DFT results

1. ZrPt2Se4Te2 in P3m1, no. 156: rVV10 N(E) within ~0.2 eV of EF 0.256 states/eV per atom, G_VRH 25.96 GPa, Young's modulus (Voigt–Reuss–Hill average) 65.24 GPa, C11 121.7 GPa, C12 36.74 GPa, C13 24.97 GPa
2. CuAg3Ge2S4Te2 in P1, no. 1: SG4 E_form -0.14 eV atom⁻¹
3. VWCN in Amm2, no. 38, same cell size and shape as NbWCN: HSE06 N(E) within ~0.2 eV of EF 0.085 states/eV per atom
4. Na3CuAgAuC6 in Cm, no. 8: r2SCAN+SOC E_form 0.22 eV atom⁻¹